Simulation summary

| compound | space group | theory | remark | formation energy [eV/atom] | measured |
|---|---|---|---|---|---|
| CoMnO4 | C2/m | DFT-r2SCAN | doubtful: it includes the strain energy of another functional's geometry | -1.46 | - |
| Ga3IrMg3Ge2 | P-62m | DFT-r2SCAN | - | -0.34 | - |
| Co4Au3NaO8 | Imm2 | DFT-r2SCAN | - | -1.05 | - |
| rhombohedral trinickel diselenide | - | MACE-MPA-0 (machine-learned potential) | - | -0.25 | formation enthalpy -179.5 kJ/mol (298.15 K, direct reaction calorimetry) |
| Sn2Pb6Te5S3 | Cm | BEEF-vdW | doubtful: it includes the strain energy of another functional's geometry | -0.43 | - |
| Cs2N3Br | P4/mbm | DFT-HSE06 | - | -0.72 | - |
| Ta2BaSe6 | C2/m | DFT-r2SCAN | - | -1.08 | - |
| Li3TaO4 (lithium orthotantalate) | Pmn21 | DFT-HSE06 | - | -2.58 | - |
| Ir3Ti2Zr3 | P63/mcm | DFT-r2SCAN | - | -0.88 | - |
| Ba4Sn3Ge9 | Cm | DFT-HSE06 | doubtful: it includes the strain energy of another functional's geometry | -0.32 | - |
| YbCuBi | P63mc | DFT-PBEsol | - | -0.48 | - |
| Ga2InP2Sb | Imm2 | WC | doubtful: it includes the strain energy of another functional's geometry | -0.19 | - |
| AlGaInAs3 | P3m1 | PET-MAD-S 1.6 (machine-learned potential) | - | -0.45 | - |
| Zn3Cd3Te2S2Se2 | Cm | PBEsol+D3(BJ) | doubtful: it includes the strain energy of another functional's geometry | -0.47 | - |
| PtTa | Cmcm | DFT-PBEsol | - | -0.57 | - |
| Sc5O2 | C2/c | DFT (LDA) | doubtful: it includes the strain energy of another functional's geometry | -1.90 | - |
| Ti5CN4 | I4/mmm | r²SCAN+rVV10 | - | -1.86 | - |
| CrTi3N4 | R-3m | DFT-r2SCAN | - | -1.66 | - |
| Ga6FeY2 | Fm-3m | PET-OMat-S (machine-learned potential) | - | -0.51 | - |
| Cu3KRb2AsP | R3m | PET-OMAD-S (machine-learned potential) | - | -0.24 | - |
| Co2NiGe2 | P-6m2 | MACE-MPA-0 (machine-learned potential) | not the ground state | -0.15 | - |
| AlZn2MgCa | I-4m2 | DFT (LDA) | doubtful: it includes the strain energy of another functional's geometry | -0.23 | - |
| Ga3AlHgSb4Te | Pm | DFT-r2SCAN | - | -0.22 | - |
| Al4PdIr2La | R-3m | DFT-r2SCAN | - | -0.87 | - |